First-principles data

r2SCAN predicts that BaPbF6 [R-3m] has a low-frequency dielectric constant of 10.

LDA gives MgAlIn2 [I-4m2] (+3% biaxial strain in the (001) plane) a V/N of 21 Å3/atom.

PET-OMAD-S (machine-learned potential) predicts that TaTiW2 [Pm] has a bulk modulus B_0 of 205 GPa.

optB86b-vdW predicts that rock-salt ScS [Fm-3m] (-2.25% uniaxial strain along [001]) has a wavenumber of the lowest-lying optical phonon at the Brillouin zone centre (negative if imaginary) of 312.7 cm⁻¹.

r2SCAN predicts that Cs2AuBi [Cmcm] (remark: doubtful) has a mean high-frequency relative permittivity of 7.089 and an orientationally averaged refractive index in the long-wavelength limit of 2.663.

HSE06 predicts that AsLaSc [P4/nmm] (cell parameters taken from SrScAs) has a calculated energy band gap of 0.0 eV.

LDA predicts that AlCsH6NaRb [F-43m] has a m_e* of 0.37 m₀.

LDA gives CuAu-ordered GaInP2 [P-4m2] (remark: doubtful: it includes the strain energy of another functional's geometry) a mixing enthalpy with respect to F-43m InP and F-43m GaP of 25.28 meV/atom.

r²SCAN+rVV10 gives BrIPb [P21/m] (+2% (100) biaxial strain) a largest Pb–ligand distance in the first coordination shell of 3.239 Å and a relative change in the (100) interplanar spacing of -2.326 %.

HSE06 predicts that Cd2HgSe4Zn [Cm] (+0.8% (001) biaxial strain) has a calculated minimum direct band gap of 1.086 eV, an E_strained − E_unstrained of 0.728 meV/atom and a mean biaxial stress (tension positive) of 0.528 GPa.

HISS predicts that FrPdS2 [Cmcm] has a calculated energy band gap of 0.0 eV.

PBEsol predicts that HfO6Sc2Sr [P-3m1] has a low-frequency dielectric constant of 19.

v2-sregTM gives B19 PtV (uniaxial strain ε = +3% along [001]) a density of electronic states g(E) within roughly 0.2 eV on either side of the Fermi level of 1.056 states/eV per atom and an average Fermi velocity of 3.073 10⁵ m/s.

MACE-MPA-0 (machine-learned potential) gives Ac2YTl3Te6 [C2/m] (-1% biaxial strain in the (010) plane) an E_strained − E_unstrained of 1.369 meV/atom and a mean biaxial stress (tension positive) of -0.566 GPa.

PBEsol predicts that MoW3 [P4/mmm] has an ab-plane ρ × λ of 8.232 10⁻¹⁶ Ω m² and a product of resistivity and electron mean free path along the c direction of 8.367 10⁻¹⁶ Ω m².

r2SCAN predicts that CaClO2Sb [P21/m] (-1% (001) biaxial strain) has a wavenumber of the lowest-lying optical phonon at the Brillouin zone centre (negative if imaginary) of 89.14 cm⁻¹, a mean high-frequency relative permittivity of 3.679 and an orientationally averaged refractive index in the long-wavelength limit of 1.918.